First-principles data

1. loss of one F atom from adsorbed RuOF3 to the Ru(0001) surface, leaving RuOF2* and F*: harmonic transition-state theory on r²SCAN+rVV10//rev-vdW-DF2 (remark: the same calculation in rev-vdW-DF2 missed its lab check on barriers) lg(k_fwd/s⁻¹) at 200 °C 7.4, lg(k_fwd/s⁻¹) at 300 °C 8.3, lg(k_fwd/s⁻¹) at 400 °C 8.9, log10 of the reverse reaction rate per site in s⁻¹ at unit coverages and 300 °C 6.4
2. the reaction CH2OH* → HCHO* + H* on Mo(321): harmonic transition-state theory on r²SCAN+rVV10//rev-vdW-DF2 (remark: the same calculation in rev-vdW-DF2 missed its lab check on barriers) lg(k_fwd/s⁻¹) at 200 °C 8.2, lg(k_fwd/s⁻¹) at 300 °C 9.0, lg(k_fwd/s⁻¹) at 400 °C 9.6, log10 of the reverse reaction rate per site in s⁻¹ at unit coverages and 300 °C -3.5